## orthorhombic niobium antimonide NbSb2 (Immm, #71)
HSE06 results
calculated band gap: 0.0 eV

## monoclinic intermetallic CaAuInGa (C2/m, #12), at 4.5 GPa
HSE06 results
calculated band gap: 0.0 eV